reaction S(O)$_2$(OH)(OOH) + SiH(OH)(SiH$_3$)$_2$ → H$_2$SO$_4$ + SiH(OH)(SiH$_3$)(OSiH$_3$) in aqueous solution, undissociated molecules at 1 mol/L in pure water, no explicit solvent by ωB97M-V/SMD//B3LYP-D4 (remark: checked against only a few measurements) => G(products) − G(reactants) at 25 °C -549.6 kJ/mol, electronic reaction energy ΔE -556.5 kJ/mol
reaction CH$_3$C(O)OOH + SiF(OH)(GeH$_3$)$_2$ → CH$_3$COOH + SiF(OH)(GeH$_3$)(OGeH$_3$) in aqueous solution, undissociated molecules at 1 mol/L in pure water, no explicit solvent by LC-ωPBE-D3(BJ)/SMD//B3LYP-D4 (remark: checked against only a few measurements) => G(products) − G(reactants) at 25 °C -473.2 kJ/mol